Computed values

Compound & Case & Functional & Remark & Solute-induced increase in specific grain boundary resistance [fΩ m²] & Resistance-area product [fΩ m²] & Average electron reflection coefficient, incident from the (3 -4 0) grain [%] & Average electron reflection coefficient, incident from the (2 -11 10) grain [%] & Ballistic Landauer conductance per unit area [×10¹⁵ S/m²] \\
\hline
hydrogen as an impurity at the asymmetrical 52.2° (3 -4 0)//(2 -11 10) boundary (Σ = 75) in b.c.c. molybdenum & lowest arrangement found, 1.34 solute atoms per nm² & r²SCAN + Landauer transport & this method missed its lab check on pure metals' clean boundaries & 0.012 & 0.957 & 53.3 & 52.6 & 0.5538 \\